Simulation summary

formula  space group  functional  result
Ti3Si2  P4/mbm  r2SCAN  Ti 3d orbital occupancy per atom 3.0; normalized first moment of the occupied Ti 3d projected density of states about EF -1.50 eV; Si 3p orbital occupancy per atom 3.1; normalized first moment of the occupied Si 3p projected density of states about EF -3.28 eV
Y5Ge2Bi2  Cmce  r²SCAN+rVV10  Bi 6s orbital occupancy per atom 1.6; normalized first moment of the occupied Bi 6s projected density of states about EF -11.35 eV; Bi 6p orbital occupancy per atom 3.8; normalized first moment of the occupied Bi 6p projected density of states about EF -2.84 eV
ScLa3Sb2  Immm  r²SCAN+rVV10  Sb 5s orbital occupancy per atom 1.5; normalized first moment of the occupied Sb 5s projected density of states about EF -9.48 eV; Sb 5p orbital occupancy per atom 3.7; normalized first moment of the occupied Sb 5p projected density of states about EF -2.78 eV
Sr2SeO4F2  C2/c  r2SCAN  Se 4p orbital occupancy per atom 1.4; barycentre of the filled part of the Se 4p band referenced to the valence band edge Ev -5.15 eV; O 2p orbital occupancy per atom 4.9; barycentre of the filled part of the O 2p band referenced to the valence band edge Ev -2.02 eV; F 2p orbital occupancy per atom 5.8; barycentre of the filled part of the F 2p band referenced to the valence band edge Ev -2.46 eV
Al4Ga3Sr2Si  P-4m2  r2SCAN  Ga 4s orbital occupancy per atom 1.1; normalized first moment of the occupied Ga 4s projected density of states about EF -6.86 eV; Ga 4p orbital occupancy per atom 2.6; normalized first moment of the occupied Ga 4p projected density of states about EF -3.09 eV; Al 3p orbital occupancy per atom 2.2; normalized first moment of the occupied Al 3p projected density of states about EF -3.83 eV
Sr2LaNpO6  P21/c  r²SCAN+U  Np 5f orbital occupancy per atom 3.6; barycentre of the filled part of the Np 5f band referenced to the valence band edge Ev -1.64 eV; O 2p orbital occupancy per atom 4.9; barycentre of the filled part of the O 2p band referenced to the valence band edge Ev -2.83 eV
C10H13ClN3O3P  P-1  r²SCAN+rVV10  C 2p orbital occupancy per atom 2.8; barycentre of the filled part of the C 2p band referenced to the valence band edge Ev -4.94 eV; H 1s orbital occupancy per atom 0.7; barycentre of the filled part of the H 1s band referenced to the valence band edge Ev -5.29 eV; P 3p orbital occupancy per atom 1.3; barycentre of the filled part of the P 3p band referenced to the valence band edge Ev -6.40 eV
In2Cu3Ba  Cmcm  r2SCAN  Ba 5p orbital occupancy per atom 6.0; normalized first moment of the occupied Ba 5p projected density of states about EF -13.77 eV; Cu 3d orbital occupancy per atom 9.8; normalized first moment of the occupied Cu 3d projected density of states about EF -2.95 eV; In 5s orbital occupancy per atom 1.3; normalized first moment of the occupied In 5s projected density of states about EF -5.77 eV
In3BF6  Cmcm  r²SCAN+rVV10  In 5s orbital occupancy per atom 1.7; barycentre of the filled part of the In 5s band referenced to the valence band edge Ev -2.21 eV; In 5p orbital occupancy per atom 0.6; barycentre of the filled part of the In 5p band referenced to the valence band edge Ev -3.54 eV; B 2p orbital occupancy per atom 0.8; barycentre of the filled part of the B 2p band referenced to the valence band edge Ev -8.07 eV
C16H16N2O2S2  C2/c  r²SCAN+rVV10  N 2p orbital occupancy per atom 3.2; barycentre of the filled part of the N 2p band referenced to the valence band edge Ev -4.71 eV; S 3p orbital occupancy per atom 3.9; barycentre of the filled part of the S 3p band referenced to the valence band edge Ev -2.46 eV
TlNa2AsS4  Pmn21  r²SCAN+rVV10  S 3p orbital occupancy per atom 4.7; barycentre of the filled part of the S 3p band referenced to the valence band edge Ev -1.82 eV
Au4Ag2La3  C2/m  r2SCAN  Au 5d orbital occupancy per atom 9.6; normalized first moment of the occupied Au 5d projected density of states about EF -4.72 eV
gold diantimonide  P-3m1  r²SCAN+rVV10  Au 5d orbital occupancy per atom 9.6; normalized first moment of the occupied Au 5d projected density of states about EF -5.17 eV; Sb 5s orbital occupancy per atom 1.8; normalized first moment of the occupied Sb 5s projected density of states about EF -9.16 eV; Sb 5p orbital occupancy per atom 3.3; normalized first moment of the occupied Sb 5p projected density of states about EF -3.24 eV
Hg2SIBr  C2/m  r²SCAN+rVV10  Br 4p orbital occupancy per atom 5.5; barycentre of the filled part of the Br 4p band referenced to the valence band edge Ev -2.27 eV
NpSc3Li4Te8  R-3m  r²SCAN+rVV10  Sc 3d orbital occupancy per atom 1.6; barycentre of the filled part of the Sc 3d band referenced to the valence band edge Ev -2.74 eV; Np 6d orbital occupancy per atom 2.2; Np 5f orbital occupancy per atom 4.2; barycentre of the filled part of the Np 5f band referenced to the valence band edge Ev -0.92 eV; Te 5s orbital occupancy per atom 1.7
Zr3ScN  Pm-3m  r2SCAN  Sc 3d orbital occupancy per atom 1.7; normalized first moment of the occupied Sc 3d projected density of states about EF -0.99 eV; Zr 4d orbital occupancy per atom 3.0; normalized first moment of the occupied Zr 4d projected density of states about EF -1.65 eV; N 2p orbital occupancy per atom 4.1; normalized first moment of the occupied N 2p projected density of states about EF -4.54 eV